Calculations on one Re adatom on freestanding monolayer h-BN with a ring vacancy of six atoms with RPBE on r2SCAN+rVV10 geometries (remark: the same calculation in r2SCAN+rVV10 missed its lab check) yield an energy relative to an adatom on the pristine sheet (at its deepest site) of -5.99 eV.
With HSE06+rVV10 on r2SCAN+rVV10 geometries, we obtain for a single Re atom on free-standing graphene with a three-atom vacancy (remark: the same calculation in r2SCAN+rVV10 missed its lab check) an energy relative to an adatom on the pristine sheet (at its deepest site) of -9.31 eV and an energy relative to an adatom on the pristine sheet (at the transition state for passing through) of -9.18 eV.
Calculations on one Re atom on free-standing 1L 1H-MoS2 with a 21.8°-misoriented 5-7 tilt boundary with Mo-Mo bonds with rev-vdW-DF2 on r2SCAN+rVV10 geometries (remark: the same calculation in r2SCAN+rVV10 missed its lab check) yield an energy relative to an adatom on the pristine sheet (at its deepest site) of -4.42 eV.